Compound & Space group & Method & Remark & Mixing energy relative to InGaSb$_{2}$ and InGaAs$_{2}$ in the P4/nmm structure [meV per atom] \\
\hline
In2Ga2SbAs3 & P4mm & r2SCAN & doubtful: the cell and its end members may not have kept one structure & 3.553 \\